First-principles data

Crystal  Case  Theory  Remark  Result  experiment
Al₀.₇₅In₀.₂₅N/In₀.₁₂₅Al₀.₂₅Ga₀.₆₂₅N heterojunction, (0001) orientation, at the in-plane lattice constant of GaN  -  HSE06 + SOC  -  conduction-band edge of In0.125Al0.25Ga0.625N above that of Al0.75In0.25N -0.201 eV; calculated band gap Eg of Al0.75In0.25N 3.569 eV; calculated band gap Eg of In₀.₁₂₅Al₀.₂₅Ga₀.₆₂₅N 3.202 eV  -
I-42d CdSnP2(110) on P-4m2 AlInP2(112) [zincblende (110)], fit 3  -  r2SCAN+rVV10 with dielectric-dependent hybrid r2SCAN band edges  not checked against measurements  valence-band edge of CdSnP₂ above that of AlInP₂ 0.36 eV; conduction-band edge of CdSnP₂ above that of AlInP₂ -0.72 eV  -
Ni₂Ge in contact with InP (110)  -  r²SCAN  -  specific interface energy γi 0.90 J/m^2  -
TiSi in contact with 4H-SiC (0001̄)  -  r2SCAN with HSE06 band edges  this method failed its lab check  Ec − EF at the interface 1.24 eV; EF − Ev at the interface 1.89 eV  -
P6/mmm YGa2(11-20) on Pm-3m CsCl(110)  -  r2SCAN+rVV10  -  minimum distance across the interface d_min 2.73 Å; interface dipole Δ 2.33 eV  -
F-43m CuBr(110) on Fd-3m Ge(110)  -  r2SCAN+rVV10  not checked against measurements  valence-band edge of CuBr above that of Ge -0.34 eV; conduction-band edge of CuBr above that of Ge 0.16 eV  the interface of Ge with CuBr: valence band offset 0.7 eV (Ge's edge is the higher, photoemission), conduction band offset 1.6 eV (CuBr's edge is the higher, photoemission)
Se in place of Si at the interface of NiSi(212) on Si(001)  1.69×10¹⁴ per cm²  HSE06  the contact is strongly strained; an idealized interface; the same calculation in r2SCAN failed its lab check  total energy with the impurity replacing Si in the interior of Si minus that with it at the main interface site 1.59 eV; E_rel (substitutional, Si atomic layer 3, main interface site = 0) 0.33 eV; energy change on moving the impurity from the main interface site to a substitutional site in the second atomic layer of Si 0.21 eV; energy of the substitutional solute in the first atomic layer on the Si side, relative to the primary interface site 0.00 eV; ΔE (substituting for Si in bulk NiSi, relative to the main interface site) 1.32 eV  -
Al(001) on Li-ended LiAlO2(101) (γ-LiAlO2 structure)  -  r2SCAN+rVV10  -  interface distance d_int 1.60 Å  -